First-principles data

| formula | method | remark | energy of the substitutional Zn above the most stable state of Zn there [eV] | energy of the pair of substitutional Zn and a vacancy on Al sites above the most stable state of Zn there [eV] |
|---|---|---|---|---|
| zinc diffusion in bulk face-centered cubic aluminum | DFT (PBEsol) | the same calculation in r2SCAN missed its lab check | 0.00 | 0.73 |